Computed values

Q: What does r²SCAN give for Y2Ir4Ga3Ge (P-4m2)?
A: The modulus of rigidity is 32.4 GPa, the modulus of elasticity in tension is 91.0 GPa, the Poisson's ratio ν is 0.40, the ρ is 11.4 g/cm^3, the bulk modulus −V(∂P/∂V) is 159 GPa and the universal elastic anisotropy (A_U) is 0.11.

In experiments on CaSO4 (anhydrite, Cmcm), the refractive index is 1.575, the electronic permittivity is 2.5 (polycrystal, optical frequencies) and the size of the birefringence is 0.044 (at 589 nm, gamma minus alpha).
Q: What does r2SCAN shifted to the HSE06 gap give for CaSO4 (Pmn21)?
A: The refractive index extrapolated to infinite wavelength is 1.62, the optical permittivity ε_opt is 2.62, the RI at 589 nm is 1.63, the birefringence in the long-wavelength limit is 0.015, the refractive-index anisotropy at 589 nm is 0.015 and the constringence is 80.